Computed values

With DD-PBE0 on HSE06 geometries, we obtain for a vacant Si site in 4H-SiC (4H polytype, charge -3, spin 1/2, on the quasi-cubic site of Si, about Cs symmetry, nucleus: C with 3 Si at 1.78 to 1.79 Å, 3.39 Å from the atom with the most spin) (remark: rough, as it's sensitive to the k-mesh) an isotropic HFCC for ¹³C of 1.79 MHz and a dipolar part of the ¹³C hyperfine interaction, (A∥ − A_iso)/2 of 1.58 MHz. With DD-PBE0 on HSE06 geometries, we obtain for the nitrogen–vacancy centre in cubic diamond (C) (charge -2, spin 1/2, about Cs symmetry, nucleus: C with 4 C at 1.48 to 1.55 Å, 1.48 Å from the atom with the most spin, mean of 2 alike) an isotropic HFCC for ¹³C of -14.4 MHz, a dipolar part of the ¹³C hyperfine interaction, (A∥ − A_iso)/2 of 0.92 MHz and a Voronoi atomic spin population ρ of -0.004 electrons.